DFT results

formula, symmetry, case, method, remark, ¹⁹⁷Au isotropic hyperfine coupling constant [MHz], ¹⁹⁷Au hyperfine anisotropy parameter (A_∥ − a_iso)/2 [MHz]
tetragonal strontium titanium oxide, -, "Au replacing Ti, charge -2, spin 1/2, about C1 symmetry, nucleus: Au with 6 O at 2.09 to 2.33 Å, part of the defect and with the most spin", HSE, "transition-metal guests' couplings missed their lab check; this charge is never the stable one; some of the distortion may be the host's own; the orbital term is left out, and may be large", -177, -26.0
alpha-Al2O3, R-3c, "Au on Al's site, charge +1, spin 1/2, about C1 symmetry, nucleus: Au with 6 O at 1.97 to 2.16 Å, part of the defect and with the most spin", DD-PBE0 on HSE06 geometries, "transition-metal guests' couplings missed their lab check; the orbital term is left out, and may be large", -116, 19.5